Ag3Pb4F12 [Im-3] | hybrid DFT (HSE06) | computed E_gap 0.00 eV
PuGdBr6 [C2, monoclinic] | hybrid DFT (HSE06) | computed E_gap 3.40 eV
RuCoCe2 [Pmmn, orthorhombic] | DFT (r2SCAN) | computed E_gap 0.00 eV
K4I2O9 (potassium dimesoperiodate) [P6_3/mmc, hexagonal] | hybrid DFT (HSE06) | computed E_gap 4.02 eV
RuKRbO4 [P2_1/m, monoclinic] | DFT (r2SCAN) | computed E_gap 1.36 eV
Co2MnO6 [P-1] | hybrid DFT (HSE06) | computed E_gap 2.38 eV
InZnPdRh [Pmmm, orthorhombic] | DFT (r2SCAN) | computed E_gap 0.00 eV
Al3RbP6O20 [C222_1, orthorhombic] | hybrid DFT (HSE06) | computed E_gap 7.55 eV
Cu2BiTlCl6 [R-3, rhombohedral] | hybrid DFT (HSE06) | computed E_gap 3.34 eV
ZrK2As2O6 [P-3m1, trigonal] | DFT (r2SCAN) | computed E_gap 3.90 eV
Al2GeO4F2 [Pnma] | hybrid DFT (HSE06) | computed E_gap 6.47 eV
Cr4Ba2GeSe10 [P-1, triclinic] | hybrid DFT (HSE06) | computed E_gap 1.34 eV [experiment: band gap = 0.64 eV (triclinic)]
GeV2S4 [C2/m, monoclinic] | DFT (r2SCAN) | computed E_gap 0.00 eV
Bi3AgSe5 [C2/m, monoclinic] | hybrid DFT (HSE06) | computed E_gap 0.75 eV
MnTl2SiSe4 [I-42m, tetragonal] | r²SCAN+rVV10 | computed E_gap 0.86 eV
VTi6S12 [C2/m, monoclinic] | hybrid DFT (HSE06) | computed E_gap 0.33 eV
Y2CoNiAl4 [Amm2] | DFT (r2SCAN) | computed E_gap 0.00 eV
Rh2BiBa3O9 [P-3m1, trigonal] | hybrid DFT (HSE06) | computed E_gap 0.25 eV
YNiO3 (yttrium nickelate) [R-3c, rhombohedral] | hybrid DFT (HSE06) | computed E_gap 0.00 eV
InCrHf2 [P4/mmm, tetragonal] | DFT (r2SCAN) | computed E_gap 0.00 eV
Ni(IO3)2 (nickel iodate) [P2_1, monoclinic] | hybrid DFT (HSE06) | computed E_gap 4.36 eV
pyrochlore Ru2Tl2O7 | hybrid DFT (HSE06) | computed E_gap 1.10 eV
CeBr4 (cerium tetrabromide) [C2/m, monoclinic] | hybrid DFT (HSE06) | computed E_gap 2.04 eV
TiBrCl2 [Amm2] | r²SCAN+U+rVV10 | computed E_gap 1.56 eV
MgHgTe2 [P-4m2] | GW (G0W0@r²SCAN) | computed E_gap 1.69 eV
Cs4PbNp3O12 [Im-3m] | hybrid DFT (HSE06) | computed E_gap 3.28 eV
In2Ag4La3 [C2/m, monoclinic] | DFT (r2SCAN) | computed E_gap 0.00 eV
Au5LaGe2 [Immm, orthorhombic] | hybrid DFT (HSE06) | computed E_gap 0.00 eV
BiAgTl2F6 [C2/m, monoclinic] | hybrid DFT (HSE06) | computed E_gap 3.70 eV
CuMg2N [Cmcm, orthorhombic] | hybrid DFT (HSE06) | computed E_gap 0.00 eV
C7H7KO6S [P-1, triclinic] | hybrid DFT (HSE06) | computed E_gap 4.36 eV
YSmGeI2 [P3m1, trigonal] | hybrid DFT (HSE06) (remark: 4f levels left out) | computed E_gap 0.47 eV